O vacancy with added H near the amorphous ZrO2/amorphous Al2O3 interface, 0.1 angstroms inside the Al2O3 (amorphous) from interface 1; HSE06 (remark: one site in one model; a metastable level; the passivant doesn't stay bonded at the defect; the defect moves or rebonds away from this site; a nearby site is lower; a lower state of another sort isn't counted; includes a wider rearrangement of the stack; this method missed its lab check); Et − Ev (+2/+1), a-ZrO2 2.66 eV